Relaxed structures from a DFT study of Nb on Si's site at the Lomer edge dislocation in Si (Fd-3m)

They can include metastable forms and reference structures, such as a clean host or a free molecule. Learned potentials proposed many of the starting structures, and made any amorphous part.

The defect in the dipole's cell (NbSi559, charge -1, net moment 2 μB), relaxed in r2SCAN:
560
Lattice="19.118 -19.3038 -1.9265 19.1181 19.3038 1.9234 0 0 15.3992" pbc="T T T"
Si 19.191 -17.244 -0.002
Si 21.21 -15.864 -0.002
Si 17.38 -15.839 -0.002
Si 15.883 -11.676 -0.003
Si 19.621 -11.736 -0.003
Si 23.466 -11.731 -0.002
Si 12.104 -11.567 -0.01
Si 25.448 -10.368 -0.002
Si 14.031 -10.299 -0.006
Si 17.776 -10.314 -0.003
Si 21.548 -10.343 -0.003
Si 8.275 -6.473 -0.002
Si 12.112 -6.479 -0.004
Si 15.833 -6.301 -0.002
Si 19.546 -6.18 -0.003
Si 23.407 -6.162 -0.003
Si 27.358 -6.04 -0.001
Si 31.28 -6.041 0
Si 10.196 -5.237 -0.002
Si 6.494 -5.02 -0.001
Si 13.898 -5.025 -0.002
Si 17.59 -4.806 -0.003
Si 21.414 -4.789 -0.005
Si 25.302 -4.738 -0.002
Si 33.336 -4.735 -0.001
Si 29.324 -4.582 0.001
Si 9.013 -1.238 -0.001
Si 11.399 -1.238 -0.001
Si 5.412 -0.762 0
Si 15.005 -0.758 -0.002
Si 1.536 -0.704 0
Si 18.898 -0.679 -0.019
Si 35.895 -0.661 -0.003
Si 22.777 -0.617 -0.022
Si 26.748 -0.612 0.041
Si 31.949 -0.54 -0.003
Si 18.845 -18.589 1.924
Si 17.571 -14.481 1.923
Si 21.39 -14.492 1.923
Si 19.525 -13.103 1.923
Si 23.393 -13.134 1.923
Si 15.819 -12.987 1.924
Si 10.173 -9.042 1.907
Si 14.042 -9.011 1.92
Si 17.783 -8.975 1.922
Si 21.552 -8.951 1.921
Si 25.45 -8.933 1.923
Si 29.313 -8.927 1.923
Si 12.106 -7.766 1.915
Si 8.262 -7.747 1.923
Si 15.889 -7.62 1.921
Si 19.632 -7.553 1.92
Si 23.473 -7.566 1.921
Si 27.379 -7.485 1.923
Si 10.203 -3.99 1.923
Si 6.59 -3.718 1.924
Si 13.814 -3.723 1.924
Si 17.415 -3.439 1.916
Si 21.251 -3.399 1.906
Si 25.191 -3.339 1.923
Si 33.462 -3.336 1.923
Si 29.337 -3.135 1.938
Si 8.514 -2.474 1.923
Si 11.892 -2.475 1.924
Si 4.99 -2.096 1.925
Si 15.416 -2.098 1.923
Si 19.232 -2.028 1.912
Si 23.104 -1.981 1.914
Si 35.567 -2.015 1.922
Si 31.568 -1.892 1.925
Si 7.941 1.898 1.925
Si 12.457 1.897 1.924
Si 3.935 2.025 1.925
Si 16.456 2.03 1.922
Si 20.314 2.077 1.929
Si 24.104 2.067 1.93
Si 34.509 2.104 1.921
Si 27.606 2.466 1.913
Si 30.99 2.482 1.921
Si 10.198 3.111 1.924
Si 6.043 3.344 1.924
Si 14.35 3.347 1.924
Si 18.293 3.448 1.924
Si 22.127 3.471 1.913
Si 25.68 3.711 1.903
Si 32.911 3.727 1.922
Si 29.292 3.987 1.916
Si 8.256 7.484 1.924
Si 12.128 7.485 1.925
Si 16.031 7.579 1.927
Si 19.851 7.603 1.946
Si 23.614 7.624 1.92
Si 27.332 7.68 1.879
Si 10.193 8.927 1.925
Si 14.053 8.938 1.925
Si 17.935 8.985 1.936
Si 21.722 8.988 1.922
Si 25.454 9.009 1.922
Si 29.268 8.966 1.901
Si 23.683 12.997 1.922
Si 16.109 13.145 1.926
Si 19.976 13.115 1.924
Si 18.112 14.503 1.924
Si 21.93 14.491 1.924
Si 27.115 -1.935 1.956
Si 19.193 -17.244 3.849
Si 21.212 -15.863 3.848
Si 17.383 -15.838 3.848
Si 15.89 -11.672 3.85
Si 19.624 -11.734 3.848
Si 23.467 -11.73 3.848
Si 12.117 -11.559 3.85
Si 25.449 -10.369 3.847
Si 14.041 -10.291 3.85
Si 17.782 -10.309 3.85
Si 21.55 -10.341 3.848
Si 8.279 -6.472 3.849
Si 12.105 -6.493 3.848
Si 15.832 -6.302 3.845
Si 19.544 -6.177 3.84
Si 23.402 -6.165 3.847
Si 27.355 -6.039 3.848
Si 10.198 -5.237 3.849
Si 6.496 -5.021 3.849
Si 13.891 -5.035 3.848
Si 17.589 -4.802 3.842
Si 21.414 -4.786 3.837
Si 25.294 -4.74 3.847
Si 33.333 -4.731 3.848
Si 9.01 -1.241 3.849
Si 11.393 -1.241 3.849
Si 14.989 -0.763 3.847
Si 1.538 -0.704 3.85
Si 18.861 -0.701 3.846
Si 35.899 -0.66 3.847
Si 31.955 -0.539 3.848
Si 7.549 0.546 3.849
Si 12.852 0.548 3.849
Si 3.604 0.671 3.85
Si 16.794 0.677 3.847
Si 20.666 0.725 3.848
Si 34.09 0.771 3.847
Si 28.114 1.246 3.844
Si 30.495 1.249 3.847
Si 10.196 4.573 3.849
Si 6.169 4.743 3.849
Si 14.22 4.745 3.849
Si 18.11 4.815 3.849
Si 21.925 4.822 3.843
Si 25.594 5.008 3.838
Si 33.008 5.029 3.847
Si 29.298 5.233 3.843
Si 8.233 6.036 3.849
Si 12.158 6.038 3.849
Si 16.109 6.175 3.849
Si 19.971 6.206 3.848
Si 23.678 6.314 3.846
Si 27.372 6.461 3.842
Si 31.218 6.47 3.845
Si 21.725 10.325 3.847
Si 25.458 10.294 3.847
Si 19.879 11.747 3.849
Si 23.615 11.684 3.847
Si 22.12 15.848 3.848
Si 18.291 15.875 3.849
Si 20.31 17.255 3.848
Si 31.281 -6.045 3.853
Si 29.326 -4.589 3.856
Si 5.412 -0.762 3.85
Si 22.729 -0.66 3.855
Si 26.673 -0.554 3.852
Si 24.533 0.768 3.864
Si 14.057 10.372 3.851
Si 17.945 10.367 3.858
Si 16.029 11.748 3.854
Si 12.133 11.818 3.851
Si 18.845 -18.589 5.774
Si 17.572 -14.481 5.774
Si 21.39 -14.492 5.773
Si 19.525 -13.103 5.773
Si 23.393 -13.134 5.773
Si 15.818 -12.987 5.774
Si 10.174 -9.042 5.792
Si 14.046 -9.007 5.778
Si 17.788 -8.968 5.775
Si 21.551 -8.949 5.773
Si 25.45 -8.934 5.772
Si 29.312 -8.928 5.772
Si 12.108 -7.765 5.783
Si 8.263 -7.746 5.775
Si 15.892 -7.613 5.775
Si 23.473 -7.567 5.772
Si 19.637 -7.541 5.773
Si 27.377 -7.486 5.772
Si 10.199 -3.991 5.775
Si 6.588 -3.719 5.774
Si 13.808 -3.725 5.772
Si 17.4 -3.452 5.773
Si 21.223 -3.431 5.772
Si 25.171 -3.344 5.772
Si 33.46 -3.335 5.773
Si 29.318 -3.118 5.772
Si 8.511 -2.475 5.774
Si 11.888 -2.476 5.774
Si 4.989 -2.096 5.775
Si 15.409 -2.1 5.772
Si 19.211 -2.046 5.772
Si 23.07 -2.028 5.772
Si 35.567 -2.015 5.772
Si 27.068 -1.9 5.771
Si 31.565 -1.891 5.773
Si 7.941 1.898 5.774
Si 12.455 1.897 5.774
Si 3.936 2.025 5.775
Si 16.452 2.028 5.773
Si 20.306 2.067 5.773
Si 24.092 2.103 5.773
Si 34.513 2.105 5.772
Si 27.612 2.474 5.772
Si 30.992 2.481 5.773
Si 10.198 3.111 5.774
Si 6.044 3.344 5.774
Si 14.348 3.346 5.774
Si 18.291 3.444 5.773
Si 22.113 3.472 5.773
Si 25.69 3.719 5.772
Si 32.914 3.727 5.773
Si 29.299 3.992 5.772
Si 8.258 7.483 5.774
Si 12.131 7.484 5.774
Si 16.036 7.575 5.774
Si 19.876 7.571 5.773
Si 23.61 7.624 5.773
Si 27.367 7.734 5.773
Si 10.195 8.925 5.774
Si 14.058 8.935 5.773
Si 17.952 8.965 5.774
Si 21.723 8.989 5.773
Si 25.453 9.011 5.773
Si 29.297 9.002 5.773
Si 23.685 12.997 5.773
Si 19.978 13.115 5.774
Si 16.105 13.152 5.774
Si 18.113 14.504 5.774
Si 21.932 14.491 5.773
Si 19.191 -17.245 7.699
Si 21.21 -15.864 7.698
Si 17.38 -15.839 7.699
Si 15.885 -11.673 7.7
Si 19.621 -11.735 7.699
Si 23.466 -11.731 7.698
Si 12.105 -11.566 7.708
Si 25.448 -10.369 7.698
Si 14.032 -10.297 7.702
Si 17.778 -10.31 7.698
Si 21.547 -10.342 7.698
Si 8.275 -6.473 7.702
Si 12.113 -6.478 7.702
Si 15.835 -6.298 7.703
Si 19.546 -6.176 7.706
Si 23.403 -6.165 7.698
Si 27.355 -6.04 7.696
Si 31.282 -6.045 7.692
Si 10.196 -5.237 7.701
Si 6.494 -5.02 7.7
Si 13.898 -5.024 7.701
Si 17.591 -4.8 7.704
Si 21.415 -4.785 7.708
Si 25.295 -4.741 7.696
Si 33.336 -4.736 7.696
Si 29.326 -4.589 7.688
Si 9.01 -1.241 7.699
Si 11.393 -1.241 7.699
Si 5.412 -0.762 7.7
Si 14.989 -0.764 7.698
Si 1.538 -0.704 7.7
Si 18.861 -0.701 7.699
Si 22.729 -0.661 7.69
Si 35.899 -0.661 7.697
Si 26.674 -0.556 7.693
Si 31.955 -0.539 7.697
Si 7.549 0.546 7.699
Si 12.852 0.548 7.699
Si 3.604 0.671 7.7
Si 16.794 0.677 7.698
Si 20.666 0.725 7.697
Si 24.534 0.766 7.681
Si 34.09 0.771 7.697
Si 28.114 1.245 7.699
Si 30.495 1.249 7.699
Si 10.196 4.573 7.699
Si 6.169 4.743 7.699
Si 14.22 4.744 7.699
Si 18.109 4.815 7.697
Si 21.925 4.822 7.704
Si 25.594 5.009 7.706
Si 33.008 5.028 7.698
Si 29.297 5.232 7.702
Si 8.233 6.036 7.699
Si 12.158 6.037 7.699
Si 16.109 6.175 7.698
Si 19.971 6.206 7.699
Si 23.678 6.314 7.699
Si 27.372 6.462 7.704
Si 31.218 6.47 7.7
Si 21.725 10.325 7.699
Si 25.459 10.294 7.699
Si 14.06 10.368 7.698
Si 17.946 10.367 7.69
Si 16.03 11.747 7.694
Si 19.88 11.747 7.698
Si 23.616 11.684 7.699
Si 12.137 11.811 7.699
Si 22.119 15.848 7.699
Si 18.291 15.875 7.699
Si 20.309 17.255 7.698
Si 18.842 -18.589 9.624
Si 17.563 -14.482 9.624
Si 21.386 -14.493 9.623
Si 19.519 -13.104 9.623
Si 23.39 -13.134 9.622
Si 15.808 -12.989 9.624
Si 10.178 -9.032 9.63
Si 14.045 -9.008 9.625
Si 17.784 -8.975 9.625
Si 21.553 -8.951 9.624
Si 25.45 -8.933 9.622
Si 29.313 -8.928 9.621
Si 12.111 -7.759 9.626
Si 8.257 -7.75 9.626
Si 15.891 -7.618 9.625
Si 19.632 -7.553 9.626
Si 23.473 -7.566 9.623
Si 27.379 -7.486 9.622
Si 10.202 -3.989 9.625
Si 6.589 -3.717 9.625
Si 13.816 -3.718 9.626
Si 17.416 -3.438 9.631
Si 21.25 -3.4 9.639
Si 25.191 -3.34 9.621
Si 33.463 -3.338 9.621
Si 29.338 -3.136 9.607
Si 8.513 -2.473 9.625
Si 11.892 -2.474 9.625
Si 4.989 -2.096 9.625
Si 15.418 -2.094 9.625
Si 19.232 -2.028 9.634
Si 23.104 -1.984 9.629
Si 35.567 -2.015 9.622
Si 27.117 -1.937 9.588
Si 31.569 -1.894 9.62
Si 7.941 1.898 9.624
Si 12.457 1.897 9.624
Si 3.935 2.025 9.625
Si 16.456 2.029 9.623
Si 20.314 2.077 9.617
Si 24.105 2.066 9.614
Si 34.51 2.104 9.623
Si 27.605 2.465 9.631
Si 30.989 2.482 9.624
Si 10.198 3.111 9.624
Si 6.043 3.344 9.624
Si 14.35 3.347 9.624
Si 18.293 3.448 9.622
Si 22.127 3.47 9.634
Si 25.679 3.711 9.64
Si 32.911 3.727 9.623
Si 29.291 3.986 9.628
Si 8.256 7.483 9.624
Si 12.128 7.485 9.623
Si 16.032 7.577 9.621
Si 19.852 7.602 9.601
Si 23.615 7.625 9.625
Si 10.193 8.926 9.623
Si 14.055 8.936 9.623
Si 17.935 8.984 9.612
Si 21.722 8.988 9.623
Si 25.454 9.009 9.623
Si 29.268 8.967 9.644
Si 23.683 12.997 9.624
Si 16.109 13.145 9.622
Si 19.976 13.115 9.623
Si 18.112 14.503 9.623
Si 21.93 14.491 9.623
Si 27.332 7.68 9.667
Si 19.179 -17.243 11.548
Si 21.202 -15.864 11.548
Si 17.362 -15.84 11.548
Si 15.885 -11.675 11.549
Si 19.622 -11.736 11.548
Si 23.466 -11.731 11.547
Si 12.109 -11.562 11.549
Si 25.448 -10.368 11.547
Si 14.036 -10.295 11.549
Si 17.777 -10.313 11.549
Si 21.549 -10.343 11.548
Si 8.275 -6.471 11.549
Si 12.112 -6.478 11.549
Si 15.833 -6.301 11.549
Si 19.545 -6.18 11.549
Si 23.407 -6.163 11.547
Si 27.358 -6.04 11.546
Si 31.28 -6.041 11.546
Si 10.196 -5.236 11.549
Si 6.493 -5.02 11.55
Si 13.898 -5.025 11.549
Si 17.59 -4.805 11.549
Si 25.302 -4.738 11.546
Si 33.335 -4.735 11.547
Si 29.324 -4.583 11.544
Si 9.013 -1.238 11.549
Si 11.398 -1.237 11.549
Si 5.411 -0.762 11.55
Si 15.006 -0.756 11.55
Si 35.896 -0.661 11.547
Si 26.749 -0.614 11.504
Si 31.95 -0.541 11.547
Si 7.548 0.547 11.549
Si 12.861 0.55 11.55
Si 3.602 0.671 11.55
Si 24.726 0.75 11.503
Si 34.083 0.768 11.546
Si 30.494 1.25 11.549
Si 10.193 4.574 11.549
Si 6.166 4.743 11.549
Si 14.214 4.747 11.548
Si 18.101 4.826 11.541
Si 21.862 4.903 11.501
Si 32.994 5.028 11.548
Si 8.23 6.036 11.549
Si 12.153 6.039 11.548
Si 16.1 6.179 11.549
Si 19.927 6.256 11.52
Si 23.683 6.301 11.542
Si 21.721 10.324 11.548
Si 14.056 10.372 11.547
Si 17.948 10.362 11.546
Si 16.031 11.745 11.548
Si 19.877 11.748 11.548
Si 23.613 11.683 11.548
Si 12.133 11.818 11.547
Si 22.119 15.848 11.549
Si 18.291 15.874 11.549
Si 20.309 17.255 11.548
Si 21.414 -4.79 11.55
Si 1.536 -0.704 11.55
Si 18.899 -0.679 11.565
Si 22.779 -0.619 11.565
Si 16.814 0.687 11.552
Si 20.704 0.771 11.558
Si 28.119 1.235 11.559
Si 29.265 5.218 11.563
Si 27.286 6.36 11.59
Si 31.193 6.457 11.555
Si 25.452 10.289 11.551
Si 25.503 4.851 11.664
Si 18.842 -18.589 13.473
Si 17.563 -14.482 13.472
Si 21.386 -14.493 13.472
Si 19.519 -13.105 13.472
Si 23.39 -13.134 13.472
Si 15.807 -12.99 13.472
Si 10.178 -9.032 13.468
Si 14.045 -9.008 13.472
Si 17.785 -8.974 13.473
Si 21.554 -8.95 13.472
Si 25.451 -8.933 13.472
Si 29.313 -8.927 13.472
Si 12.111 -7.759 13.472
Si 8.257 -7.75 13.472
Si 15.892 -7.618 13.473
Si 19.634 -7.552 13.472
Si 23.476 -7.566 13.472
Si 27.38 -7.485 13.472
Si 10.202 -3.989 13.474
Si 6.59 -3.716 13.474
Si 13.815 -3.718 13.473
Si 17.41 -3.446 13.473
Si 21.238 -3.413 13.471
Si 25.194 -3.34 13.471
Si 33.462 -3.338 13.472
Si 29.328 -3.127 13.472
Si 8.514 -2.472 13.474
Si 11.892 -2.474 13.474
Si 4.989 -2.096 13.475
Si 15.418 -2.096 13.473
Si 19.226 -2.043 13.472
Si 23.099 -2.011 13.472
Si 35.567 -2.016 13.472
Si 27.102 -1.914 13.472
Si 31.566 -1.895 13.472
Nb 23.354 1.464 13.471
Si 7.938 1.898 13.474
Si 12.459 1.9 13.474
Si 3.93 2.026 13.474
Si 16.467 2.039 13.473
Si 34.481 2.108 13.472
Si 20.361 2.157 13.473
Si 27.453 2.438 13.47
Si 30.936 2.498 13.472
Si 10.197 3.111 13.474
Si 6.039 3.344 13.474
Si 25.255 3.269 13.47
Si 14.351 3.352 13.473
Si 18.298 3.47 13.473
Si 22.092 3.705 13.473
Si 32.874 3.728 13.471
Si 29.178 3.947 13.472
Si 8.256 7.484 13.474
Si 12.128 7.485 13.474
Si 16.031 7.58 13.473
Si 19.861 7.588 13.473
Si 23.601 7.611 13.472
Si 27.346 7.698 13.472
Si 10.193 8.927 13.474
Si 14.053 8.939 13.473
Si 17.942 8.976 13.473
Si 21.721 8.988 13.472
Si 25.445 8.997 13.473
Si 29.278 8.98 13.472
Si 23.682 12.997 13.473
Si 16.108 13.145 13.474
Si 19.975 13.114 13.473
Si 18.112 14.503 13.473
Si 21.929 14.491 13.473
Si 25.503 4.85 15.278
Si 7.548 0.547 15.399
Si 12.861 0.55 15.398
Si 3.602 0.671 15.399
Si 16.813 0.686 15.394
Si 20.703 0.771 15.386
Si 24.724 0.752 15.44
Si 34.083 0.768 15.397
Si 28.119 1.236 15.383
Si 30.494 1.251 15.395
Si 10.193 4.574 15.398
Si 6.166 4.743 15.399
Si 14.214 4.747 15.399
Si 18.1 4.827 15.405
Si 21.861 4.904 15.446
Si 32.993 5.027 15.395
Si 29.265 5.218 15.381
Si 8.23 6.036 15.398
Si 12.153 6.039 15.399
Si 16.099 6.18 15.398
Si 19.926 6.257 15.426
Si 23.682 6.3 15.402
Si 27.285 6.361 15.355
Si 31.192 6.457 15.388
Si 21.721 10.324 15.397
Si 25.453 10.29 15.394
Si 14.056 10.372 15.399
Si 17.948 10.362 15.401
Si 16.032 11.745 15.399
Si 19.877 11.748 15.399
Si 23.613 11.683 15.397
Si 12.133 11.819 15.399
Si 22.119 15.848 15.398
Si 18.291 15.874 15.399
Si 20.309 17.255 15.398
